Compound & Symmetry & Case & Method & Remark & Result & measured \\
\hline
tetragonal Al3B2Sb5 & I-4m2 & - & HSE06 & - & theoretical min. direct gap 0.762 eV & - \\
rutile VO2 & P42/mnm & spins parallel & PBEsol & - & a-axis lattice constant 4.540 angstrom; c lattice constant 2.806 angstrom; calculated density 4.763 g/cm3; nearest-neighbor distance averaged over all atoms 1.907 angstrom & VO2 (rutile, P42/mnm): a = 4.54 Å (X-ray diffraction); VO2 (tetragonal, P42/mnm): density = 4.65 g/cm³ (theoretical density) \\
Hf3Si4C7 & R3m & - & SOGGA & doubtful: it includes the strain energy of another functional's geometry & formation energy from the elements -0.05 eV atom⁻¹ & - \\
tetragonal Nb5Pt2 intermetallic & I4/mmm & - & HSE06 & - & cell volume per atom 17.2 Å³/atom & - \\
A-lanthanum oxide & - & applied [1-100]–[0001] shear of +3% & PET-MAD-S 1.6+D3(BJ) (machine-learned potential) & - & strain energy per atom 2.560 meV per atom; shear stress τ 1.719 GPa & - \\
NbNi5 & C2/m & - & MACE-MPA-0 (machine-learned potential) & - & formation energy from the elements -0.18 eV atom⁻¹ & - \\
Ba2TeSe2 & I4/mmm & - & PBEsol & - & me* 0.41 m0 & - \\
hexagonal ScAgNiGa intermetallic & P6_3mc & - & HSE06 & doubtful: it includes the strain energy of another functional's geometry & formation energy from the elements -0.44 eV atom⁻¹ & - \\